AM05 run on RbSbS2 [P-1, #2], Bi atom occupying a S lattice site (site 1 of 4), 1 out of 16 finished: total spin moment ms of the cell = 1.001 Bohr magnetons, largest on-site spin moment = 0.362 Bohr magnetons